Au<sub>3</sub>AgZn<sub>4</sub> [No. 166], P = 10 GPa / r2SCAN+SOC / average volume per atom: 15 Å³ per atom
SrLa<sub>3</sub>Zn<sub>2</sub> [No. 123] / DFT-PBEsol / incompressibility: 32 GPa
Hg<sub>2</sub>MgSeTe<sub>2</sub> [No. 8] / DFT (LDA) / calculated bandgap: 0.0 eV
YNbO4 [P2/c], -1.2% uniaxial strain along [100] / hybrid DFT (HSE06) (remark: without LO-TO splitting) / highest-frequency Γ mode without LO–TO splitting: 831 1/cm; vs experimental value: unstrained YNbO4 (M fergusonite (monoclinic), C2/c): highest zone-centre phonon 815 cm⁻¹ (powder, Raman-active modes only, Raman spectroscopy)